Calculated properties

r²SCAN run on Ga DB (N_3 back-bonds) with added Br, SiO2 on polar GaN, near-interface, 0.7 Å into the GaN from interface 1, the Ga face, (0001), of GaN against SiO2 (remark: one site in one model; a metastable level in HSE06; a lower structure may be missing; the passivant also bonds to other atoms; a nearby site is lower; a lower state of another sort isn't counted; the same calculation in HSE06 missed its lab check) finished: (+2/+1) charge transition level above the VBM of GaN = 0.03 eV
TASK run on Ge-on-Ga substitution near the Si3N4/polar GaN interfaces, 3.2 Å into the GaN from interface 1, the Ga face, (0001), of GaN against Si3N4 (remark: one site in one model; a metastable level in HSE06; the same calculation in HSE06 missed its lab check) finished: (0/-1) charge transition level above the VBM of GaN = 2.73 eV
HSE run on O vacancy with added N near the Al2SiO5/GaN(0001) interface, 0.8 Å into the amorphous Al2SiO5 from interface 1, the Ga face, (0001), of GaN against Al2SiO5 (remark: one site in one model; one charge is only metastable; the glass itself may hold the carrier; this method missed its lab check) finished: (+3/+2) charge transition level above the VBM of GaN = -0.22 eV
HISS run on O interstitial near where Al2O3 meets the (0001) face of GaN, 2.2 Å into the GaN from interface 1, the Ga face, (0001), of GaN against Al2O3, bonded to 4 Ga at charge +2, bonded to 3 Ga at charge -2 (remark: one site in one model; includes a wider rearrangement of the stack; the defect moves or rebonds away from this site; its depth differs with its charge; the same calculation in HSE06 missed its lab check) finished: (+2/+1) charge transition level above the VBM of GaN = 1.42 eV, (+1/0) charge transition level above the VBM of GaN = 2.28 eV